With r²SCAN, we obtain for CsAgAsCl6 (space group C2) (remark: doubtful: the average over energy may be far from the value at the Fermi level itself, and can even change the other way) a density of states N(E) averaged over approximately E_F ± 0.2 eV of 0.579 states/eV per atom.